First-principles data

## AlB2N2P in #156, -3% biaxial strain in the (0001) plane
DFT-r2SCAN results
strain normal to the (0001) plane: 0.927 %

## silicon carbide in #156, -0.75% biaxial strain in the (0001) plane
DFT-PBEsol results
strain normal to the (0001) plane: 0.170 %

## ScAuGe in #186, +1% biaxial strain in the (0001) plane
DFT-PBEsol results
strain normal to the (0001) plane: -0.731 %

## berndtite (tin disulfide) in #164, -1.6% biaxial strain in the (0001) plane
PBE+D3(BJ) results
strain normal to the (0001) plane: 1.339 %

## CaMg2Sb2 in P-3m1, -0.5% biaxial strain in the (0001) plane
DFT-PBEsol results
strain normal to the (0001) plane: 0.335 %

## ZnGeN2 in R-3m, -1% biaxial strain in the (0001) plane
DFT-PBEsol results
strain normal to the (0001) plane: 0.451 %

## zinc silicon nitride in #156, +2% biaxial strain in the (0001) plane
DFT-PBEsol results
strain normal to the (0001) plane: -0.910 %

## magnesium germanium nitride in #156, -0.75% biaxial strain in the (0001) plane
DFT-PBEsol results
strain normal to the (0001) plane: 0.362 %

## BeZnSeTe in #156, +1.5% biaxial strain in the (0001) plane
DFT-PBEsol results
strain normal to the (0001) plane: -0.656 %

## wurtzite zinc sulfide, +2% biaxial strain in the (0001) plane
DFT-PBEsol results
strain normal to the (0001) plane: -1.215 %

## alpha-aluminum hydride, +0.75% biaxial strain in the (0001) plane
DFT-PBEsol results
strain normal to the (0001) plane: -0.233 %

## Ba2N in R-3m, +2.4% biaxial strain in the (0001) plane
DFT-r2SCAN results
strain normal to the (0001) plane: -0.595 %